Simulation summary

We ran r2SCAN+rVV10 on Pb<sub>2</sub>S (space group P4/nmm, no. 129) and found that its formation enthalpy is -0.43 eV per atom.